Computed values

DFT (r2SCAN) run on TaLuSe4 (P2/c, no. 13), sheared by +1.8% between the [001] and [010] axes finished: m_e* = 1.23 m_0
PBEsol+D3(BJ) run on Li12As2BiP (Imm2), -3.6% uniaxial strain along [010] finished: m_e* = 0.27 m_0
r2SCAN+D3(BJ) run on PF3 (Ama2), at 4 GPa (remark: doubtful) finished: m_e* = 2.37 m_0
DFT (r2SCAN) run on Al2Ga2BaO7 (R32, no. 155) finished: m_e* = 0.47 m_0